Simulation summary

r2SCAN on HSE06 geometries gives the lanthanum–oxygen complex (La(Al)–O(i)) in α-alumina [#167] (charge -1, spin 1/2, about C1 symmetry, nucleus: Al with 6 O at 1.80 to 2.05 Å, 2.41 Å from the atom with the most spin) (remark: this charge is never the stable one; the isotropic part lacks core polarization) an isotropic hyperfine parameter a for ²⁷Al of -13.0 MHz and a ²⁷Al dipolar hyperfine coupling b (A∥ = a_iso + 2b) of 0.92 MHz. HSE06 hybrid DFT gives the aluminum–lanthanum complex (Al(Zr)–La(Zr)) in ordered Hf0.5Zr0.5O2 [#7] (polar orthorhombic phase, Hf and Zr in alternate (001) planes, charge -1, spin 1/2, about C1 symmetry, nucleus: Al with 4 O at 1.82 to 1.87 Å, part of the defect, 2.82 Å from the atom with the most spin) (remark: this charge is never the stable one; the isotropic part lacks core polarization) an isotropic hyperfine parameter a for ²⁷Al of -11.9 MHz and a ²⁷Al dipolar hyperfine coupling b (A∥ = a_iso + 2b) of 0.78 MHz. HSE06 hybrid DFT predicts that the zinc–vacancy complex (Zn(Al)–V(N)) in wurtzite aluminum nitride [#186] (charge +1, spin 1/2, about Cs symmetry, nucleus: Al with 4 N at 1.87 to 1.92 Å, 2.99 Å from the atom with the most spin, mean of 2 alike) (remark: rough, as it's sensitive to the k-mesh; the isotropic part lacks core polarization) has an isotropic hyperfine parameter a for ²⁷Al of 10.5 MHz and a ²⁷Al dipolar hyperfine coupling b (A∥ = a_iso + 2b) of 0.67 MHz. HSE06 hybrid DFT predicts that the aluminum–oxygen complex (Al(La)–O(i)) in A-type lanthanum oxide (charge +1, spin 1/2, about C1 symmetry, nucleus: Al with 4 O at 1.80 to 1.84 Å, part of the defect, 2.33 Å from the atom with the most spin) (remark: the isotropic part lacks core polarization) has an isotropic hyperfine parameter a for ²⁷Al of -10.8 MHz and a ²⁷Al dipolar hyperfine coupling b (A∥ = a_iso + 2b) of 0.50 MHz. r2SCAN on HSE06 geometries predicts that Al on Si's site next to Ga on Si's site in α-quartz SiO2 [P3221] (charge -1, spin 1/2, about C1 symmetry, nucleus: Al with 4 O at 1.70 to 1.82 Å, part of the defect, 1.82 Å from the atom with the most spin) (remark: the isotropic part lacks core polarization) has an isotropic hyperfine parameter a for ²⁷Al of -26.8 MHz and a ²⁷Al dipolar hyperfine coupling b (A∥ = a_iso + 2b) of 1.01 MHz. r2SCAN on HSE06 geometries predicts that the aluminum–fluorine complex (Al(Ti)–F(O)) in tetragonal strontium titanate [#140] (charge +1, spin 1/2, on the O site with 4 Sr and 2 Ti at a mean 2.49 Å, about C1 symmetry, nucleus: Al with 5 O at 1.87 to 1.88 Å and 1 F at 2.00 Å, part of the defect, 1.87 Å from the atom with the most spin) (remark: some of the distortion may be the host's own; the isotropic part lacks core polarization) has an isotropic hyperfine parameter a for ²⁷Al of -23.4 MHz and a ²⁷Al dipolar hyperfine coupling b (A∥ = a_iso + 2b) of -0.54 MHz. DD-PBE0 on HSE06 geometries predicts that the aluminum–yttrium complex (Al(Hf)–Y(Hf)) in monoclinic hafnium oxide [#14] (charge -1, spin 1/2, about C1 symmetry, nucleus: Al with 6 O at 1.85 to 2.16 Å, part of the defect, 1.88 Å from the atom with the most spin) (remark: this charge is never the stable one; the isotropic part lacks core polarization) has an isotropic hyperfine parameter a for ²⁷Al of -12.7 MHz and a ²⁷Al dipolar hyperfine coupling b (A∥ = a_iso + 2b) of 0.83 MHz.